Calculated properties

- triclinic Sr2Pb4O4Br3Cl [P1, no. 1]: B1WC calculated bandgap energy 3.39 eV
- tetragonal Co4Zn [I4/m, no. 87], (110) slab, 11.8 Å thick film: DFT-r2SCAN calculated bandgap energy 0.00 eV